{"compound": "NiTlTe", "space_group": "C2/m", "system": "on the lattice of NiTlSe", "method": "r2SCAN+rVV10", "density of states within about 0.2 eV of the Fermi energy [states/eV per atom]": 0.354}
{"compound": "Pd3Pt3Y2", "space_group": "Pmmm", "method": "r²SCAN", "ρ_calc [g/cc]": 13.04, "average nearest-neighbor distance [Å]": 2.884, "lattice constant a [Å]": 4.061, "lattice parameter b [Å]": 4.095, "cell parameter along the c axis [Å]": 8.289, "⟨d⟩ from the Y site to its 12 NNs [Å]": 2.899}
{"compound": "monoclinic Cu2S3Si", "space_group": "Cc", "method": "GGA-PBEsol", "CBM effective mass [m_e]": 0.21}
{"compound": "CoGeIrSc", "space_group": "F-43m", "system": "on the lattice of ScIrCoSn", "method": "GGA-PBEsol", "bulk modulus B [GPa]": 110}